First-principles data

Formula  Space group  Case  Functional  Remark  Result  experiment
monoclinic HfPd5  P2/m, #10  -  hybrid DFT (HSE06)  -  calculated VBM–CBM gap 0.0 eV  -
trigonal ordered LiTaSe0.5S1.5  P3m1, #156  -  DFT (PBEsol)  without LO-TO splitting  highest phonon wavenumber at q = 0 (without LO–TO splitting) 451 cm-1  -
rhombohedral Pt3SSe5  R3, #146  -  r2SCAN+D3(BJ)  -  density of states N(E) averaged over approximately EF ± 0.4 eV 0.146 states/eV per atom  -
hcp Cd  -  -2.25% uniaxial strain along [11-20]  hybrid DFT (HSE06)  -  calculated VBM–CBM gap 0.0 eV  unstrained Cd (P63/mmc): band gap = 0 eV (a metal, no gap)
cubic GaGeRhRu  F-43m, #216  -  AM05  without LO-TO splitting  highest phonon wavenumber at q = 0 (without LO–TO splitting) 211 cm-1  -
cubic GeLa3  Pm-3m, #221  -  hybrid DFT (HSE06)  doubtful: it includes the strain energy of another functional's geometry  E_form -0.4 eV per atom  -
Hf4N  Pm-3m  -  DFT (r2SCAN)  -  frequency of the lowest Γ-point optical mode (negative values denote imaginary frequencies) 106.8 cm-1  -
Mg4Sb2O  I4/mmm  on the lattice of Mg4Bi2O  hybrid DFT (HSE06)  without LO-TO splitting  highest phonon wavenumber at q = 0 (without LO–TO splitting) 360 cm-1  -
rhombohedral Bi2LuNaO6  R3, #146  -  AK13  -  hole conductivity effective mass (directional harmonic mean) 1.857 m_0  -
tetragonal PS4Zn2  I-42m, #121  -  hybrid DFT (HSE06)  -  calculated VBM–CBM gap 0.0 eV  -
Mg2HgZn2Se5  I-4m2  -  DFT (r2SCAN)  -  hole conductivity effective mass (directional harmonic mean) 0.419 m_0  -
Ti4Rh  R-3m  -  DFT (PBEsol)  -  room-temperature resistivity 53 μΩ-cm  -
cubic GaIrV6  Pm-3, #200  -  PET-OMat-S (machine-learned potential)  -  aggregate compressional wave velocity VP 6.051 km s⁻¹; polycrystalline transverse sound velocity 3.243 km s⁻¹; Debye temperature from elastic constants 450.9 K  -
orthorhombic O3PbSn  Cmcm, #63  -  HISS  without LO-TO splitting  highest phonon wavenumber at q = 0 (without LO–TO splitting) 678 cm-1  -
trigonal ordered Ga0.5Al0.5As0.5Sb0.5  P3m1, #156  -1.2% biaxial strain in the (0001) plane  DFT (PBEsol)  -  energy relative to the unstrained structure 3.659 meV atom⁻¹; mean biaxial stress (tension positive) -1.769 GPa  -
tetragonal Ca2NPSr  P4/mmm, #123  -  GAM  -  E_form -0.4 eV per atom  -
Ti2Pt2InSb  I-42d  -  DD-RSH-CAM  -  calculated VBM–CBM gap 1.0 eV  -
monoclinic Cl4LiY  C2/m, #12  -  rVV10  without LO-TO splitting  highest phonon wavenumber at q = 0 (without LO–TO splitting) 301 cm-1  -
Ta2CoAl3  R-3m  +0.5% uniaxial strain along [11-20]  SevenNet-l3i5 (machine-learned potential)  without LO-TO splitting  highest phonon wavenumber at q = 0 (without LO–TO splitting) 589 cm-1  -
hexagonal CdHfZn4  P6/mmm, #191  -  PET-OMAD-S (machine-learned potential)  -  bulk modulus 89 GPa  -
hexagonal Be3N2  P63/mmc, #194  -  DFT (LDA)  -  static εr 19  -
trigonal Pt2SSe5Zr  P3m1, #156  +2.25% uniaxial strain along [0001]  HISS+SOC  -  calculated VBM–CBM gap 0.3 eV  -
orthorhombic Br2ClCs2I3Pb  Fmm2, #42  -  hybrid DFT (HSE06)  -  highest phonon frequency at q = 0 for the cell used in the calculation 232.8 cm-1  -
tetragonal GeN2Na2  I4/mmm, #139  +0.75% biaxial strain in the (100) plane  SOGGA  -  energy relative to the unstrained structure 0.576 meV atom⁻¹; mean biaxial stress (tension positive) 0.864 GPa  -
trigonal Hf3P4Ta  P3m1, #156  -  DFT (LDA)  -  density of states N(E) averaged over approximately EF ± 0.2 eV 0.321 states/eV per atom  -
cubic Lu3MgO  Pm-3m, #221  +3% biaxial strain in the (111) plane  DFT (PBEsol)  -  mean atomic volume 21 Å³ per atom  -
K2NaH2F  Cm  -  DFT (r2SCAN)  -  hole conductivity effective mass (directional harmonic mean) 4.212 m_0; highest phonon frequency at q = 0 for the cell used in the calculation 912.2 cm-1; formation energy referenced to the P-3m1 phases of K3H2F and Na3H2F 36.80 meV atom⁻¹  -
orthorhombic ClKO2  Cmcm, #63  -  r2SCANh  -  calculated Eg (direct) 4.372 eV  -
rhombohedral AlGa2Y4  R-3m, #166  on the lattice of Ca4Ga2Al  DFT (r2SCAN)  -  density of states N(E) averaged over approximately EF ± 0.2 eV 0.893 states/eV per atom  -
monoclinic Cu2NaPS3Se  Cm, #8  -  DFT (PBEsol)  -  E_form -0.5 eV per atom  -
cubic FeInIrTi  F-43m, #216  -  SOGGA  -  density of states N(E) averaged over approximately EF ± 0.4 eV 0.461 states/eV per atom  -
rhombohedral ordered Cs1.5Li1.5Bi  R-3m, #166  -  DFT (LDA)  doubtful  direction-averaged optical dielectric constant 7.163; mean long-wavelength refractive index 2.676  -